Calculated properties

Formula & Space group & Case & Functional & Remark & Result \\
\hline
gallium at the coincidence-lattice interface of copper (111) with the nitrogen-terminated (0001) face of WC-type TaN & - & one solute atom per 0.66 nm², matched at 4:3 surface cells, rotated by 30°, TaN strained by -0.6% and -0.6% & r2SCAN & this method missed its lab check; an idealized interface, with no sites tried inside the TaN; the fracture surfaces are metastable & Rice-Wang change in the work of separation per solute atom (negative if embrittling) (solute on the Cu fracture surface) -0.44 eV; change in the work of separation per area (solute on the Cu fracture surface) -0.11 J/m² \\
the gas-phase protolysis Ta(CH3)Cl2F2 + HF → TaCl2F3 + CH4 & - & - & ωB97X-D3(BJ) & - & Ta-C distance (reacting bond in the first reactant) 2.12 Å; Ta-C Mayer bond order (reacting bond in the first reactant) 1.10; Hirshfeld charge on the Ta in the first reactant 0.75 e; H-F distance (reacting bond in the second reactant) 0.93 Å; H-F Mayer bond order (reacting bond in the second reactant) 0.97 \\
gas-phase protolysis WH2Cp2 + (CH3)2NNH2 → WH(CH3N(CH3)NH)Cp2 + H2 & - & - & ωB97M-V//ωB97X-D3(BJ) & this method missed its lab check on activation energies & activation enthalpy at 298 K (from separated reactants, singlet path) 265.5 kJ/mol \\
amorphous In-Ga-Zn-O (In:Ga:Zn = 1:4:1) & - & O atom (bonded to 2 In and 2 Ga; 2.33 Å from the defect) at interstitial H (charge +1; as a hydroxyl; nearest metals Ga at 2.5 Å, Ga at 2.5 Å, Ga at 2.8 Å, Ga at 2.8 Å and In at 3.0 Å) & HSE06 on r2SCAN geometries & such values missed their lab check; a learned potential made the glass & quadrupole coupling C_Q of ¹⁷O 2.66 MHz \\
AlN(0001), with OH on three in four of the top Al atoms and H2O on the rest & - & surface O atom (bonded to H and Al; accepting an H bond from O; level with the adsorbate-free surface's top heavy atom) beside intact adsorbed AlCl3, coverage 1.00 per nm² & HSE06 ΔSCF on r2SCAN+rVV10 geometries & its lab check passed, but had no case like this; the slab has an unscreened polarization field; the surface is metastable, as it has a lower form; the slab's own field lowers the top's lines by roughly 0.55 eV against the substrate's; a bond of the surface opens & core-level O 1s binding energy (from the vacuum level of the adsorbate-free surface, calibrated to one measured line) 536.32 eV \\
organosilica glass (SiCOH) with Si:CH3 = 3:1 (model composition Si$_{30}$C$_{10}$O$_{55}$H$_{30}$) & - & reaction Si-O + HBr → Si-Br + H-O of one molecule with one Si-O bond, at one 1.61 Å bond picked as typical, with the attacked Si bonded to 4 O, and the leaving O to 2 Si at an angle of 138° to the bond, in the product & r2SCAN+rVV10 & the glass is a bond-switching model & Bader charge of the attacked Si 3.13 e; Bader charge of the leaving O -1.47 e; Bader charge of the molecule's Br -0.68 e; Bader charge of the transferred H 0.64 e \\
initially clean anatase TiO$_2$(001) after substitution of 5.5 O atoms per nm², each by 2 Br & - & removal of one surface atom as TiBr4(g), 1.28 nm² cell & r2SCAN+rVV10 & not checked against measurements; a rebuilt layer, which a real surface needn't reach; an upper bound; the starting surface has a lower form & removal energy (at the easiest site found, with any ligands taken from the surface) 0.56 eV \\
gallium(III) phosphide (GaP) & F$\bar{4}$3m & N on P's site at the coherent twin boundary on (111), a rotation twin, charge 0, relative to its site in the bulk & HSE06 on r2SCAN geometries (VASP) & not checked against measurements & site energy (1.2 Å from the fault's middle towards the cation face, in hexagonal stacking) 0.005 eV; site energy (2.0 Å from the fault's middle towards the anion face, in cubic stacking) 0.015 eV; site energy (5.1 Å from the fault's middle towards the anion face, in cubic stacking) 0.001 eV \\
transition state of the gas-phase ligand exchange Rh(Me-amd)(CO)2 + SiH2Cl2 → RhCl(CO)2 + SiH2ClN(C(CH3)(NCH3))(CH3) & - & singlet path; Me-amd: N,N'-dimethylacetamidinate & ωB97X-D3(BJ) & - & Si-N distance (forming bond) 1.88 Å; Si-N Mayer bond order (forming bond) 0.68 \\
individual Hf atom on the (100) surface of W & - & - & transition-state theory on PBEsol with r2SCAN+rVV10's prefactor & the same calculation in r2SCAN+rVV10 missed its lab check on barriers; the prefactor is assumed, and may be tenfold off & rate per path of exchange with a surface atom (25 °C) 2e-20 s⁻¹; rate per path of exchange with a surface atom (100 °C) 5.6e-14 s⁻¹; rate per path of exchange with a surface atom (250 °C) 1.2e-06 s⁻¹; rate per path of exchange with a surface atom (400 °C) 0.014 s⁻¹ \\
(101) surface of α-cristobalite SiO$_2$ with 4.9 Q³ silanols per nm² & - & reaction O-Ga(NMe2)2* + NH3 → O-Ga(NH2)(NMe2)* + HNMe2 (co-reactant's ligand exchange; following O-H* + Ga(NMe2)3 → O-Ga(NMe2)2* + HNMe2; the grafted Ga is bonded to one O and one OH of the surface), 1.63 nm² cell & HSE06-D3(BJ)//r2SCAN+rVV10 & the saddle covers only a later part of the step & calculated gap of the thin slab with its surface states (at the transition state) 4.70 eV \\
aqueous-phase indium–arsenic bond oxidation of In(OH)$_2$(H$_2$O)-AsH$_2$ (a model cluster for InAs) with H$_2$O$_2$ as the oxidizing agent and H$_3$O⁺ present & - & 3 further explicit waters, etchant at 1 mol/L, its parts already together, multistep oxidation & ωB97M-V/SMD//B3LYP-D4 & this method missed its lab check; probably too high, as this functional overestimates saddles with a long O-O bond; includes the metal's uptake of water; the metal may hold too few waters & electronic energy of the first transition state relative to the separated reactants (As-O forms and O-O breaks) 5.3 kJ/mol \\